Simulation summary

r²SCAN+U shifted to the HSE06 gap gives HKMn2O9P2 [P21/m, No. 11] a calculated excess of the optical onset over the energy gap of 0.46 eV, an optical absorption edge at 10 μm⁻¹ (direct transitions only) of 3.82 eV, an absorption coefficient at 589 nm from direct transitions of 0.00 per μm and a maximum theoretical PV efficiency for a 0.5-micrometer-thick absorber (direct absorption only) of 6.1 %.

DFT-r2SCAN gives intermetallic Rh2In2Sn [P4/mbm, No. 127] an electric field gradient Vzz at Sn of 27.5 ×10²¹ V/m² and an EFG asymmetry (Sn) of 0.00.

r²SCAN+U gives Mg2MnNbO6 (magnesium manganese niobium oxide) [P1, No. 1] an average spin moment ms per Mn site including the moments it induces of 4 Bohr magnetons.

r²SCAN+U gives CeBi2O4Te [P4/mmm] a formation enthalpy of -2.03 eV/atom.

r²SCAN+rVV10 predicts that AuFTe2 [Cm, No. 8] has a B0 of 37 GPa.

DFT-r2SCAN gives intermetallic Sc2MgTi [P4/mmm, No. 123] a L* value of 80, a CIE 1976 a* coordinate of -1, a CIELAB yellow-blue coordinate b* of 4 and a metric chroma C*ab of 4.

DFT-r2SCAN gives Hf2CoSb (hafnium cobalt antimonide) [P21/m, No. 11] a largest on-site spin moment (sphere-integrated) of 0.89 Bohr magnetons.

DFT-r2SCAN gives Mn5FeGe3 (manganese iron germanide) [P63/mcm, No. 193] a net magnetization of 0.00 Bohr magnetons per atom.

r²SCAN+rVV10 shifted to the HSE06 gap predicts that C8H8Cu3Na2O16 [P-1] has a n (λ = 589 nm, E at 30° to b) of 1.60, a refractive index n at 35° from [100] (λ = 589 nm) of 1.64 and a n(589 nm) at 39° from c of 1.65.

DFT-HSE06 gives I2PaTe [Cm, No. 8] a calculated electronic band gap of 0.46 eV.

r²SCAN+rVV10 shifted to the HSE06 gap gives Sr3PbTe4 [P4/mmm] a static refractive index n(0) of 2.85, an optical dielectric constant of 8.15, an index of refraction n for 589 nm light of 3.96, an optical birefringence (λ → ∞) of 0.293, a birefringence at a wavelength of 589 nm of 1.443 and an optical absorption edge at 1 μm⁻¹ (direct transitions only) of 1.86 eV.

r²SCAN+rVV10 gives AuSbSe [Pc, No. 7] an electric field gradient Vzz at Sb of 27.1 ×10²¹ V/m², an EFG asymmetry (Sb) of 0.68, a modulus of the antimony nuclear quadrupole coupling e²Qq/h of 356 MHz, a Sb NQR frequency ν_NQR (highest line) of 99.4 MHz, an electric field gradient Vzz at Se of -15.5 ×10²¹ V/m² and an EFG asymmetry (Se) of 0.62.